DFT results

CuNb2O6 [P-1], Ag substituting for Cu, 1 in 4 by HISS (remark: not the ground state; doubtful) -> calculated largest spacing between adjacent energy levels near the Fermi level 3.115 eV; vs experiment: undoped CuNb2O6 (phase not stated): band gap 1.9 eV
(101)-oriented Ni2SrSi2 surface [I4/mmm, No. 139], 11.2 Å film by r2SCAN meta-GGA -> nearest-neighbor distance averaged over all atoms 2.391 Å, slab thickness between the outermost nuclei 10.08 Å, minimum interatomic distance 2.174 Å
(010)-oriented PtSnS2Te2 surface [Imm2, No. 44], 7.8 Å film by DFT (PBEsol) -> CBM depth below vacuum 4.73 eV
(110)-oriented BiGaPt2Zr2 surface [I-42d, No. 122], 8.9 Å film by HSEsol+SOC (remark: doubtful: the gap is so narrow that the bands may be crossed or inverted) -> calculated Eg 0.12 eV